YBi2O4Br (space group P4/mmm), Se substituting for Br, 1 in 4 / r2SCAN (remark: doubtful) / net spin moment of the cell 1 μB / largest spin moment on one atom 0.641 μB
RbGeCl3(100) surface (space group P21/m, #11), slab thickness = 21.9 Å / PBEsol / electron affinity 2.2 eV
Sr4SeS3 (space group Pm-3m, #221) / r²SCAN+D3(BJ) / formation energy -2.5 eV per atom
AlGaSbAs (space group I212121, #24) / PBE / hole mass (harmonic mean over directions) 0.109 m_e / energy of mixing from GaAlSb2 and GaAlAs2 in the P-4m2 structure 15.01 meV/atom
NbNa2SbO6 (space group R3, #146) / PBE / shear modulus (Hill average) 35.28 GPa / Young's modulus (Hill average) 91.36 GPa / highest zone-centre vibration of the computed cell 691.9 cm⁻¹ / energy of mixing from NaNbO3 and NaSbO3 in the R-3 structure 42.15 meV/atom / Poisson's ratio (Hill average) 0.295 / longitudinal speed of sound in a polycrystal 5.260 km/s
FeNi(10-10) surface (space group R-3m, #166), slab thickness = 4.4 Å / PBE / density of states within about 0.2 eV of the Fermi level 1.184 states/eV per atom / spin polarisation near the Fermi level -71.61 % / largest spin moment on one atom 2.895 μB
Mo6GaSb (space group Pm-3), neutral Mo-on-Ga antisite, 32-atom cell, from the pure elements / PBE / formation energy 1.5 eV
Ga7AlP7Sb (space group Cm, #8) / PBE+D3(BJ) / electron effective mass 0.16 electron masses
TiHfSr2O6 (space group Fm-3m, #225) / PW91 / volume 13 Å³ per atom
GeSiCSn (space group Pm, #6), neutral silicon interstitial (Si(i)), pure-element reservoirs, 24-atom supercell / PBE+D3(BJ) (remark: doubtful: it includes the strain energy of another functional's geometry) / formation energy 3.7 eV
ferroelectric LiNbO3 (space group R3c), (11-20) surface, 10.3 Å film / PBE / calculated smallest direct gap 3.123 eV; vs measured: bulk LiNbO3 (R3c): smallest direct gap 3.8 eV (single crystal, optical absorption)
SnGeSi2O8 (space group P1, #1) / SevenNet-0 (machine-learned potential) / formation energy -2.1 eV per atom
wurtzite GaAs(10-10) surface (space group P63mc, #186), slab thickness = 6.9 Å / HSE06@PBE / ionization energy 5.3 eV; vs measured: GaAs (F-43m): ionisation energy 5.4 eV (clean surface prepared in UHV, approximate)
CuGaI4 (space group C2/m), sheet, 3 layers / PBE+D3(BJ) / cleavage energy 0.3 J/m²
W2MoSi6 (space group Immm) / PBE / volume 14 Å³ per atom
Ag4SO (space group P-43m, #215) / PBE / calculated widest gap near the Fermi level 0.718 eV / calculated gap between filled and empty levels 0.718 eV